Computed values

[harmonic transition-state theory on rev-vdW-DF2] HCOOH(ads) → COOH(ads) + H(ads) on Mo(321) at a Br precoverage of 6.3 nm⁻², slab area 1.11 × 10⁻¹⁴ cm² per cell (remark: this method missed its lab check on clean surfaces' barriers; any barrier to entering the layer is left out): decadic logarithm of the reactive sticking coefficient at 300 °C in the absence of blocking by the layer = -0.5
[harmonic transition-state theory on r²SCAN+rVV10//rev-vdW-DF2] Ir(CH2CHCH2)3(ads) → Ir(CH2CHCH2)2(CH2CHCH)(ads) + H(ads) on Ir(111) at an O precoverage of 5.0 nm⁻², slab area 1.61 × 10⁻¹⁴ cm² per cell (remark: the same calculation in rev-vdW-DF2 missed its lab check on clean surfaces' barriers; the barrier may be far too high, as the top wasn't joined to the reactant; the barrier may be too low, as DFT didn't follow the whole path; any barrier to entering the layer is left out; no saddle, as the path falls straight to the products; may be too fast, as any rise to the separated fragments isn't counted): decadic logarithm of the reactive sticking coefficient at 300 °C in the absence of blocking by the layer = 0.0
[harmonic transition-state theory on r²SCAN+rVV10//rev-vdW-DF2] reaction SiH3CH3* → CH3* + SiH3* on Co/Si-terminated CoSi(100) precovered with 8.5 Cl per nm², slab area 1.17 × 10⁻¹⁴ cm² per cell (remark: the same calculation in rev-vdW-DF2 missed its lab check on clean surfaces' barriers; the saddle has no imaginary mode on a rigid slab; the layer rearranges into a higher form than its reference, and a lower one may exist; the slab's lower magnetic state isn't used): decadic logarithm of the reactive sticking coefficient at 300 °C in the absence of blocking by the layer = -26.4
[harmonic transition-state theory on RPBE//rev-vdW-DF2] the reaction Ru(CH2CHCHCH2)(PhEt)* → Ru(PhEt)* + CH2CHCHCH2* on Ru(0001) precovered with 3.8 NH per nm², 1.59 nm² cell, PhEt: ethylbenzene (remark: the barrier may be far too high, as the path may not begin at the reactant's lowest pose; DFT didn't follow the whole path; may be too fast, as any rise to the separated fragments isn't counted): decadic logarithm of the reactive sticking coefficient at 300 °C in the absence of blocking by the layer = -18.4
[harmonic transition-state theory on rev-vdW-DF2] reaction Al(C2H5)3* → Al(C2H5)2* + C2H5* on Al/Ni-terminated NiAl(110) precovered with 3.0 (EtCp) per nm², slab area 1.64 × 10⁻¹⁴ cm² per cell (remark: this method missed its lab check on clean surfaces' barriers; may be too fast, as any rise to the separated fragments isn't counted): decadic logarithm of the reactive sticking coefficient at 300 °C in the absence of blocking by the layer = -12.1
[harmonic transition-state theory on RPBE//rev-vdW-DF2] reaction Si2H6* → 2 SiH3* on Rh(111) precovered with 2.5 Me-amd per nm², 1.57 nm² cell, Me-amd: N,N'-dimethylacetamidinate (remark: the path may rise further; only an estimate, as no saddle converged; further bonds break past the saddle): decadic logarithm of the reactive sticking coefficient at 300 °C in the absence of blocking by the layer = -7.5
[harmonic transition-state theory on r²SCAN+rVV10//rev-vdW-DF2] cleavage of SiH2Cl2* into SiH2Cl* + Cl* on a NiSi2(111) slab terminated by Si and pre-covered by 5.2 CH2CHCH2 per nm², slab area 1.15 × 10⁻¹⁴ cm² per cell (remark: the same calculation in rev-vdW-DF2 missed its lab check on clean surfaces' barriers; the layer has a lower arrangement that the search missed; the surface itself rearranges; the layer rearranges into a higher form than its reference, and a lower one may exist; the search may have missed a lower arrangement of the layer; the barrier may be too low, as DFT didn't follow the whole path): decadic logarithm of the reactive sticking coefficient at 300 °C in the absence of blocking by the layer = -13.2
[harmonic transition-state theory on optB88-vdW//rev-vdW-DF2] the reaction Ti(N(CH3)2)3(Cp)* → Ti(cyclo[CCHCHCHCH])(N(CH3)2)3* + H* on Si-terminated C54-TiSi2(111) precovered with 7.7 CH3 per nm², 1.82 nm² cell (remark: the same calculation in rev-vdW-DF2 missed its lab check on clean surfaces' barriers; the barrier may be too high, as the path starts above the reactants' lowest state; the surface itself rearranges; the layer rearranges into a higher form than its reference, and a lower one may exist; may be too fast, as any rise to the separated fragments isn't counted): decadic logarithm of the reactive sticking coefficient at 300 °C in the absence of blocking by the layer = -27.4
[harmonic transition-state theory on optB88-vdW//rev-vdW-DF2] dissociation of adsorbed Co(CH2CHCH2)(CO)3 into adsorbed Co(CH2CHCH2)(CO)2 and CO on Si-terminated CoSi2(111) with 8.1 preadsorbed H atoms per nm², slab area 1.49 × 10⁻¹⁴ cm² per cell (remark: the same calculation in rev-vdW-DF2 missed its lab check on clean surfaces' barriers; the layer has a lower arrangement that the search missed; any barrier to entering the layer is left out; may be too fast, as any rise to the separated fragments isn't counted): decadic logarithm of the reactive sticking coefficient at 300 °C in the absence of blocking by the layer = 0.0
[harmonic transition-state theory on optB88-vdW//rev-vdW-DF2] MoO2Br2* → MoO2Br* + Br* on Si-terminated tetragonal MoSi2(112) with 6.5 Br/nm² preadsorbed, slab area 1.24 × 10⁻¹⁴ cm² per cell (remark: the same calculation in rev-vdW-DF2 missed its lab check on clean surfaces' barriers; the layer has a lower arrangement that the search missed; the surface itself rearranges; no saddle, and the path may rise further; may be too fast, as any rise to the separated fragments isn't counted): decadic logarithm of the reactive sticking coefficient at 300 °C in the absence of blocking by the layer = 0.0
[harmonic transition-state theory on rev-vdW-DF2] reaction NiCl2* → NiCl* + Cl* on Ni/Si-terminated NiSi(111) precovered with 6.9 Cl per nm², slab area 1.16 × 10⁻¹⁴ cm² per cell (remark: this method missed its lab check on clean surfaces' barriers; the saddle has no imaginary mode on a rigid slab; the layer rearranges into a higher form than its reference, and a lower one may exist): decadic logarithm of the reactive sticking coefficient at 300 °C in the absence of blocking by the layer = 0.0
[harmonic transition-state theory on optB88-vdW//rev-vdW-DF2] Cl loss from SiH2Cl2* to give SiH2Cl* and Cl* on the Si-terminated (110) facet of Mo3Si already carrying 14.8 F adatoms per nm², slab area 1.35 × 10⁻¹⁴ cm² per cell (remark: the same calculation in rev-vdW-DF2 missed its lab check on clean surfaces' barriers; the layer has a lower arrangement that the search missed; the surface itself rearranges; counts from the reactant's rearranged layer; the top may be too high, as its layer is in a higher form than the reactant's; may include a further rebuilding of the surface): decadic logarithm of the reactive sticking coefficient at 300 °C in the absence of blocking by the layer = -22.0
[harmonic transition-state theory on r²SCAN+rVV10//rev-vdW-DF2] reaction Rh(CH2CHCH2)(CO)2* → Rh(CH2CHCH2)(CO)* + CO* on Si-terminated MnP-type RhSi(011) (axes b < a < c) precovered with 20.2 Rh per nm², slab area 1.58 × 10⁻¹⁴ cm² per cell (remark: the same calculation in rev-vdW-DF2 missed its lab check on clean surfaces' barriers; the surface itself rearranges; may be too fast, as any rise to the separated fragments isn't counted): log10 of the fraction of gas-phase collisions with the surface that lead to reaction at 300 °C = 0.0
[harmonic transition-state theory on optB88-vdW//rev-vdW-DF2] Cu(dmap)2(ads) → Cu(CH3N(CH3)CH2C(CH3)O)(dmap)(ads) + H(ads) on θ-CuAl2(001) with Al termination and 2.7 C2H5/nm² preadsorbed, 1.83 nm² cell, dmap: 1-dimethylamino-2-propoxide (remark: the same calculation in rev-vdW-DF2 missed its lab check on clean surfaces' barriers; may be too fast, as any rise to the separated fragments isn't counted; further bonds break past the saddle): decadic logarithm of the reactive sticking coefficient at 300 °C in the absence of blocking by the layer = 0.0
[harmonic transition-state theory on RPBE//rev-vdW-DF2] the reaction Ru(chd)(CO)3* → Ru(cyclo[CH2CHCHCHCHCH])(CO)3* + H* on Al-terminated RuAl(100) precovered with 6.2 CH3 per nm², 1.61 nm² cell, chd: 1,3-cyclohexadiene (remark: the barrier may be too high, as the path starts above the reactants' lowest state; may be too fast, as any rise to the separated fragments isn't counted): decadic logarithm of the reactive sticking coefficient at 300 °C in the absence of blocking by the layer = -49.9
[harmonic transition-state theory on RPBE//rev-vdW-DF2] the reaction SiH2Cl2* → SiHCl2* + H* on Si-terminated TaSi2(10-12) precovered with 15.7 F per nm², 1.53 nm² cell (remark: the layer has a lower arrangement that the search missed; the surface itself rearranges; counts from the reactant's rearranged layer; the search may have missed a lower arrangement of the layer; may include a further rebuilding of the surface): decadic logarithm of the reactive sticking coefficient at 300 °C in the absence of blocking by the layer = -26.6
[harmonic transition-state theory on rev-vdW-DF2] the reaction SiH3Cl* → SiH3* + Cl* on Si-terminated IrSi(011) (axes b < a < c) precovered with 19.1 Ir per nm², 1.57 nm² cell (remark: this method missed its lab check on clean surfaces' barriers; the path may rise further; only an estimate, as no saddle converged; may be too fast, as any rise to the separated fragments isn't counted; a reactant or product has no intact minimum; further bonds break past the saddle): log10 of the fraction of gas-phase collisions with the surface that lead to reaction at 300 °C = -0.2
[harmonic transition-state theory on optB88-vdW//rev-vdW-DF2] C2H2* → 2 CH* over Al–Co-terminated CoAl(110) bearing 4.4 CO per nm², slab area 0.91 × 10⁻¹⁴ cm² per cell (remark: the same calculation in rev-vdW-DF2 missed its lab check on clean surfaces' barriers; any barrier to entering the layer is left out): decadic logarithm of the reactive sticking coefficient at 300 °C in the absence of blocking by the layer = 0.0
[harmonic transition-state theory on r²SCAN+rVV10//rev-vdW-DF2] the reaction Al(C2H5)3* → Al(C2H5)2* + C2H5* on Al/Sc-terminated Al3Sc(111) precovered with 2.5 acac per nm², 2.03 nm² cell, acac: acetylacetonate (remark: the same calculation in rev-vdW-DF2 missed its lab check on clean surfaces' barriers; the layer rearranges into a higher form than its reference, and a lower one may exist; any barrier to entering the layer is left out; may be too fast, as any rise to the separated fragments isn't counted): decadic logarithm of the reactive sticking coefficient at 300 °C in the absence of blocking by the layer = -1.2